DFT results

Within r²SCAN, a neutral missing tin atom (V_Sn) (site 2 of 2) in tin silicide (SnSi2) (space group P3m1) (silicon-rich, 24 atoms/cell) (remark: doubtful: it includes the strain energy of another functional's geometry) is found to have a formation energy of 4.3 eV.
Within PBE, the (11-20) surface of LiNbS3 (space group R3c) (12.6 Å film) is found to have a conduction band minimum below the vacuum level of 5.2 eV.
Within rVV10, a (0001)-oriented elemental tin surface (space group P6_3/mmc) (15.3 Å layer with hydrogen surface passivation) (remark: doubtful) is found to have a DOS within ~0.2 eV of EF of 0.025 states/eV per atom.
In6As5Sb (space group Pm) was studied in PBE, where its lattice parameter along the a axis equals 7.670 Å, its b-axis lattice constant equals 4.429 Å, its c-axis length equals 10.85 Å and its cell angle beta (conventional cell) equals 90.06 deg.